Computed values

According to r2SCAN, gamma-brass Au$_{5}$Zn$_{8}$(321) surface has a surface energy γ of 0.90 J m-2.
At the PBEsol level, Zr$_{4}$PdCd(110) surface [P4/mmm] shows a surface energy γ of 1.79 J m-2.
At the r2SCAN level, a (111)-oriented surface of Al8Cu4Tb [I4/mmm, no. 139] shows a surface energy γ of 1.30 J m-2.
According to r2SCAN, La$_{27}$Pt$_{17}$Ge(11-1) surface [P1] has a surface energy γ of 0.81 J m-2.
At the r²SCAN+rVV10 level, the (120) surface of Zr3PtC [Pnma] shows a surface energy γ of 2.53 J m-2.
According to r²SCAN+rVV10, Pd$_{2}$Te(011) surface [Pnma] (remark: perhaps lowered by a distortion) has a surface energy γ of 0.70 J m-2.
At the r2SCAN level, the (001) surface of Ag2ZnIn2S5 [I-42d] shows a surface energy γ of 0.56 J m-2.
According to r²SCAN+rVV10, Zr$_{2}$Te$_{3}$(11-20) surface [R-3] has a surface energy γ of 0.76 J m-2.
At the r2SCAN level, a (110)-oriented surface of Cu4MgNd [F-43m, no. 216] shows a surface energy γ of 1.38 J m-2.
According to r2SCAN, HfPt$_{3}$(102) surface [Pmmn] has a surface energy γ of 2.00 J m-2.
According to r2SCAN, Ba$_{5}$Ag$_{2}$Au$_{2}$(110) surface [Cmce] has a surface energy γ of 0.43 J m-2.
At the r2SCAN level, the (10-12) surface of Hf6ZrTi [P-6m2] shows a surface energy γ of 2.06 J m-2.
According to r2SCAN, Ta$_{2}$VIr(221) surface [Fm-3m] has a surface energy γ of 3.07 J m-2.
According to r2SCAN, HfCo$_{2}$B$_{2}$(112) surface [I4/mmm] (non-spin-polarized) has a surface energy γ of 2.90 J m-2.
According to r2SCAN, CaMg$_{8}$Hg$_{3}$S$_{12}$(001) surface [P1] has a surface energy γ of 0.48 J m-2.
According to r2SCAN, a (301)-oriented surface of HoPr2Si2 [P4/mbm, no. 127] has a surface energy γ of 1.22 J m-2.
At the r2SCAN level, La$_{8}$GaAl$_{7}$O$_{24}$(110) surface [Pm-3m] (remark: may be polar) shows a surface energy γ of 4.13 J m-2.
According to r2SCAN, a (10-2) slab of monoclinic tridymite (SiO$_{2}$) [Cc] (remark: may be polar) has a surface energy γ of 2.09 J m-2. As measured, SiO2 (phase not stated) has a mean surface energy of 0.307 J/m² (silica).
At the r2SCAN level, Ag$_{16}$ScB$_{15}$Se$_{32}$(100) surface [I-4] shows a surface energy γ of 0.60 J m-2.
According to r2SCAN, wolframite-type MgMoO$_{4}$(110) surface has a surface energy γ of 0.70 J m-2.
At the r2SCAN level, the (112) surface of Mg2PtGe2 [C2/m] shows a surface energy γ of 0.90 J m-2.
According to r2SCAN, the (0001) surface of Ti3Tc2Pd [P-3m1] has a surface energy γ of 2.39 J m-2.
According to r2SCAN, the (120) surface of BaNi2Al3 [Cmcm] (no spin) has a surface energy γ of 1.12 J m-2.
At the r2SCAN level, Ti$_{3}$TaN$_{2}$(100) surface [Cmcm] shows a surface energy γ of 2.52 J m-2.